First-principles data

* cubic hafnium molybdate in P213: r²SCAN high-frequency dielectric constant ε_∞ (r2SCAN) 3.48
* tetragonal Mg5Te4S in I-4: r²SCAN high-frequency dielectric constant ε_∞ (r2SCAN) 4.83
* cubic Cd8Se7S in F-43m: r²SCAN high-frequency dielectric constant ε_∞ (r2SCAN) 6.43
* half-Heusler RhScTe: r²SCAN high-frequency dielectric constant ε_∞ (r2SCAN) 14.94
* monoclinic barium tin oxide Ba2Sn3O8 in C2/m: r²SCAN high-frequency dielectric constant ε_∞ (r2SCAN) 3.53
* gamma-YPS: r²SCAN high-frequency dielectric constant ε_∞ (r2SCAN) 3.09
* ZnBeGe2N4 in I-4: r²SCAN high-frequency dielectric constant ε_∞ (r2SCAN) 5.27
* pseudobrookite-type dialuminium titanium pentaoxide: r²SCAN high-frequency dielectric constant ε_∞ (r2SCAN) 3.85
* monoclinic HgAg2GeTe2Se2 in C2: r²SCAN high-frequency dielectric constant ε_∞ (r2SCAN) 12.63
* CaYAlO4 in Cmcm: r²SCAN high-frequency dielectric constant ε_∞ (r2SCAN) 3.84
* monoclinic SbSe2 in C2/m: r²SCAN high-frequency dielectric constant ε_∞ (r2SCAN) 13.85
* trigonal calcium cadmium phosphide CaCd2P2 in P-3m1: r²SCAN high-frequency dielectric constant ε_∞ (r2SCAN) 9.91
* Na3AsSe3 in P213: r²SCAN high-frequency dielectric constant ε_∞ (r2SCAN) 4.98
* Nd2PtO4 in Cmce: r²SCAN high-frequency dielectric constant ε_∞ (r2SCAN) 6.40
* Sr3SiO5 in P4/ncc: r²SCAN high-frequency dielectric constant ε_∞ (r2SCAN) 3.21
* rhombohedral calcium mercury oxide CaHgO2 in R-3m: r²SCAN high-frequency dielectric constant ε_∞ (r2SCAN) 3.92